DFT results

monoclinic Cs3BN2 (C2/c) was studied in r2SCAN+rVV10, where its calculated Kane parameter E_p for the transition across the lowest direct bandgap equals 0.00 eV. beta-vanadyl phosphate was studied in r2SCAN, of the electrons alone, at long wavelengths, where its refractive index (RI) equals 2.037 and its linear birefringence equals 0.355. orthorhombic antimony(III) oxide (Sb2O3) (Pccn) was studied in hybrid DFT (HSE06), where its ε_∞ equals 4.26, its frequency of the lowest Γ-point optical mode equals 18 cm^-1 and its highest Γ-point phonon frequency including LO–TO splitting equals 745 cm^-1. Within hybrid DFT (HSE06), monoclinic Ag3TeI (Pc) is found to have a calculated VBM–CBM gap of 1.79 eV.